r²SCAN run on (101) face of low-cristobalite SiO₂ carrying 4.9 F atoms per nm², recoil ejection of SiF from the surface, kick 50° from the outward normal at a random open azimuth to the group SiF as a whole, which has 3 Si-O bonds to the surface and whose Si lies 1.45 Å below the highest atom, 1.63 nm² cell at 0 K (remark: not checked against measurements) finished: unrelaxed binding energy of SiF (cost of removal as a neutral unit, all atoms fixed) = 16.16 eV
r²SCAN run on fluorite CaF₂, Nᵢ migration, path: the lowest for long-range travel, charge +1 (remark: the supercell may bias an open shell's anisotropy; not checked against measurements) finished: lowest eigenvalue of the saddle-point elastic dipole tensor relative to the orientation-averaged ground state (positive for lattice expansion) = -3.2 eV, intermediate principal value of the saddle-point elastic dipole tensor relative to the orientation-averaged ground state (positive = expansive) = 1.0 eV, highest principal value of the activation elastic dipole tensor (saddle point minus orientation-averaged ground state, positive for expansion) = 1.0 eV
optB88-vdW on rev-vdW-DF2 geometries run on bare Ir(111) substrate, ordered monolayer of the amine C12H27N (R-NH2 → RNH2*, R = dodecyl), packing density 3.93 molecules/nm², 1 per supercell (remark: not checked against measurements; noisy by about 0.05 eV) finished: work function of the bare surface = 5.76 eV
r2SCAN+rVV10 run on single Cr adatom at a densely packed step edge of W(110) (remark: functionals disagree on its spin; the slab's magnetism may be an artefact) finished: closest W contact distance at the base of the step = 2.63 angstrom, net Bader charge at the bottom of the step = 0.41 e, absolute Hirshfeld spin moment at the foot of the step = 3.86 Bohr magnetons
RPBE on rescaled r2SCAN geometries run on ZrSi₂ (Cmcm), freestanding nanowire (growth direction [001], diameter 0.84 nm), 12-atom Zr₄Si₈ repeat unit finished: highest atom-resolved magnetic moment = 0.33 Bohr magnetons, minimum local magnetic moment (negative if antiparallel to the largest) = -0.04 Bohr magnetons, signed sum of atomic magnetic moments in the 12-atom cell = 0.25 Bohr magnetons
r2SCAN+rVV10 run on Mo(110) surface with a 1/2 ML (2×1) oxygen overlayer in threefold sites, surface Mo atom (bonded to H, 2 O and 10 Mo; 1.1 Å below the adsorbate-free surface's top heavy atom) beside reacted SiH2(NEt2)2 (split into C8H21N2Si (on O) and H (on Mo)), coverage 0.55 × 10¹⁴ cm⁻² (remark: other products may be lower) finished: r(Mo-H) = 2.00 angstrom, Mo-O bond length (min) = 2.04 angstrom, max. Mo-O bond distance = 2.21 angstrom, minimum Mo–Mo bond length = 2.64 angstrom, length of the longest molybdenum–molybdenum bond = 3.19 angstrom
ωB97X-D3(BJ) run on the transition state of the gas-phase protolysis VOCl3 + N2H4 → VO(NH2NH)Cl2 + HCl, singlet path finished: bond-breaking V···Cl distance = 3.52 angstrom, Mayer bond order of the breaking V–Cl bond = 0.07, bond-breaking H···N distance = 1.07 angstrom, Mayer bond order of the breaking H–N bond = 0.78, forming V–N bond length = 2.01 angstrom, MBO(V···N) for the bond being formed = 1.30
HSE06 on r2SCAN geometries run on amorphous InGaZnO_x (In/Ga/Zn molar ratio 3/2/1), H atom (neighbours In at 1.89 Å (which has 5 O), In at 1.95 Å (5 O); nearest O at 2.60 and 2.69 Å) at an O vacancy holding one H (charge -1; as H on metal; the missing O was bonded to 2 In and 1 Ga; nearest metals In at 1.9 Å, In at 2.1 Å, Ga at 2.4 Å, Ga at 3.3 Å and Ga at 3.4 Å) (remark: such values missed their lab check, which had only other elements; a learned potential made the glass; it may ionize in a larger cell; metals trap two of the electrons, and in HSE06 such forms are almost never as stable as charge +1) finished: ²H QCC (C_Q) = 0.063 MHz, electric field gradient asymmetry parameter = 0.15
r²SCAN run on IrAl (Pm-3m), Ni migration by the vacancy mechanism, on Ir's site, paired with a vacancy of Ir finished: Bader charge of Ni in the lowest-energy configuration = -0.87 e, μ(Ni) in the lowest-energy state = 0.61 Bohr magnetons, defect relaxation volume in the ground state = -7.7 Å³, shortest Ni-Al distance in the lowest-energy state = 2.53 angstrom, shortest Ni-Ir distance in the lowest-energy state = 2.98 angstrom
r2SCAN+rVV10 run on bare Ta(110), surface Ta atom (bonded to 10 Ta, and to 2 C and Mo of the adsorbate; level with the adsorbate-free surface's top heavy atom) beside the adsorbed product of the step Mo(CO)6 → Mo(CO)5* + CO*, coverage 0.81 per nm² (remark: the product may have lower forms) finished: minimum Ta–Ta bond length = 2.75 angstrom, length of the longest tantalum–tantalum bond = 3.64 angstrom, Ta(surface)-C(adsorbate) bond distance = 2.11 angstrom, Ta(surface)-Mo(adsorbate) bond distance = 2.72 angstrom
r2SCAN+rVV10 run on bare monoclinic HfO₂(1̄11), reaction TiCl3* → TiCl2* + Cl* (further dissociation; following TiCl4 → TiCl3* + Cl*; the grafted Ti is bonded to two O of the surface), lateral cell area of 1.31 nm² (remark: not checked against measurements) finished: Δ_rE = -0.11 eV
RPBE on rescaled r2SCAN geometries run on TiSi₂ (Fddd), freestanding 1.24-nm-thick (010)-oriented thin film, 18-atomic-layer slab, a shortest and c longest, Si termination on both sides, each cut 0.72 Å above the next Ti plane, ordered H overlayer adsorbed on the top side at a coverage of 4.9 atoms nm⁻² (remark: this method missed its lab check on elements' work functions) finished: electron work function W, mean of the top and bottom sides = 4.34 eV
HSE run on diamond-cubic Ge, S–Bi defect pair (SGe–BiGe), minimum-energy configuration at every charge state (remark: a charge isn't stable at this strain) finished: formation enthalpy change of the defect in charge state -1 with uniaxial loading along [110] to +1% strain, preferred orientation, Fermi energy at the valence-band edge = -140 meV
r²SCAN run on β-Ga₂O₃ (C2/m), substitutional P impurity at the O site (PO), at the 4i position with 3 Ga nearest neighbours at 1.87 Å on average finished: unpaired electron count at charge +7 = 0.0
r²SCAN run on amorphous In-Ga-Zn oxide (In:Ga:Zn = 1:3:2), Zn atom (bonded to 5 O; 3.74 Å from the defect) at an O vacancy (charge 0; the missing O was bonded to 2 Ga and 2 Zn; nearest metals Zn at 1.5 Å, Ga at 1.5 Å, Zn at 2.3 Å, Ga at 2.3 Å and Ga at 3.5 Å) (remark: not checked against measurements; a learned potential made the glass; with the core hole its sign may differ) finished: initial-state contribution to the Zn 1s binding energy shift from the average over Zn atoms in the defect-free film = -0.09 eV, initial-state Zn 1s core-level binding energy shift relative to the same atom in the defect-free structure = -0.05 eV
optB88-vdW//rev-vdW-DF2 run on N(CH₃)₂ adsorbed on the Al-terminated Ni₂Al₃(101̄1) surface (remark: the same calculation in rev-vdW-DF2 missed its lab check) finished: formation energy taking CH₄(g), NH₃(g) and H₂(g) as reference states = 0.25 eV
PBEsol ΔSCF on r2SCAN+rVV10 geometries run on bare alpha-Al₂O₃ (11̄02), C atom (bonded to 3 H and Si; one of 3 alike) of intact adsorbed SiMe3Cl, coverage 0.82 × 10¹⁴ cm⁻² (remark: its lab check passed, but had no case like this; at best metastable, as a reacted form is lower) finished: BE(C 1s) relative to E_vac of the surface prior to adsorption (single-line experimental calibration) = 289.78 eV
RPBE on rescaled r2SCAN geometries run on Ru (P63/mmc), Si-Si pair (Si on Ru's site), 96-site supercell, 3.82 Å apart, on lattice sites 3.79 Å apart, sharing 4 host neighbours (remark: the same calculation in r2SCAN missed its lab check on indium's pairs in Cu and Ag; the interaction reaches far, so further shells and periodic images may matter) finished: binding energy (positive for attraction) = 0.003 eV
HSE06 on r2SCAN geometries run on amorphous InZnO_x (In/Zn = 5/1), O atom (of those within 4 Å) whose 1s level changes most at an O vacancy (charge 0) (remark: such values missed their lab check; a learned potential made the glass; most sites may ionize in a larger cell; some sites aren't minima in HSE06; some sites include a lasting rearrangement of the glass) finished: unsigned ¹⁷O QCC (C_Q), avg. of 21 sites = 3.14 MHz, smallest absolute ¹⁷O quadrupole coupling constant C_Q among 21 sites = 0.60 MHz, unsigned ¹⁷O QCC (C_Q), max. over 21 sites = 5.80 MHz, 1σ spread in the magnitude of C_Q(¹⁷O) across 21 sites = 1.61 MHz, ¹⁷O C_Q magnitude (mean of the 3 sites with 2 In and 2 Zn neighbors) = 3.06 MHz, magnitude of the ¹⁷O quadrupole coupling constant C_Q (e²qQ/h), mean of 4 sites bonded to 3 In = 4.80 MHz
r2SCAN with a full core hole run on amorphous InGaZnO_x (In/Ga/Zn molar ratio 4/1/1), mean spectrum of 8 random O atoms, pristine, quenched model 5, 1 eV broadening, energies calibrated against the measured ZnO peak (remark: not checked against measurements; a learned potential made the glass) finished: O K-edge XANES peak height (absolute cross section, peak 1 of 2) = 0.97 Mb, O K-edge absorption cross section at the 2nd of 2 peaks = 0.81 Mb
r2SCAN-D4//ωB97X-D3(BJ) run on gas-phase dissociative ionization e⁻ + ScCl2(NHtBu) → ScCl(NHtBu)⁺ + Cl + 2 e⁻ (remark: not checked against measurements) finished: minimum energy thermochemically required for the reaction at 0 K = 11.07 eV
r2SCAN+rVV10 run on freestanding (010)-oriented antipolar Pbca Hf₀.₅Zr₀.₅O₂ thin film with a thickness of 6 cation layers, hkl for a 10.0 × 5.2 × 5.1 Å cell, Hf/Zr planes alternating, 2 × (O → 2 F) per face per 51 Å² (remark: the same calculation in HSE06 missed its lab check; the k-mesh can miss a band edge) finished: IE from the bulk valence band edge (higher-E_vac face) = 8.41 eV, ionisation energy I from bulk E_v at the face with lower E_vac = 8.24 eV
r2SCAN+rVV10 run on shorted metal-ferroelectric-metal structure of Pca2_1 ZrO₂(111) with Ru(0001) as top and bottom electrodes, 6 cation planes thick, hcp Ru strained to fit the film, abrupt single-domain model, polarization counted from cubic fluorite, with 1/2 O removed for each outermost cation at its top interface, polarized toward the top interface, at the interface that the polarization points toward (remark: not checked against measurements) finished: number of contacts from film O to electrode Ru, normalized by interface area = 4.4 per nm², shortest contact distance between film O and electrode Ru atoms = 2.15 angstrom, average O(film)–Ru(electrode) contact distance = 2.23 angstrom, number of contacts from film Zr to electrode Ru, normalized by interface area = 35.0 per nm², shortest contact distance between film Zr and electrode Ru atoms = 2.64 angstrom, average Zr(film)–Ru(electrode) contact distance = 3.16 angstrom
r2SCAN molecular dynamics run on β-Si₃N₄(0001) with 6.0 NH₂ and 6.0 NH per nm², following addition of 5.3 HCl per nm², one impact of a neutral 25 eV Ar atom, perpendicular incidence, aimed 0.1 Å off the highest Si atom, path 1.22 Å from H (4.1 Å above the top) and 0.33 Å from H (3.1 Å above the top), substrate at 0 K, depths from the host's highest atom, positive downward, negative above (remark: one trajectory, not a mean) finished: projectile–nearest-atom separation at 35.6 fs = 2.10 angstrom, projectile–nearest-atom separation at 45.7 fs = 2.16 angstrom, projectile–nearest-atom separation at 82.1 fs = 2.04 angstrom, projectile–nearest-atom separation at 158.3 fs = 2.14 angstrom, projectile–nearest-atom separation at 228.5 fs = 1.76 angstrom, projectile–nearest-atom separation at 271.9 fs = 3.11 angstrom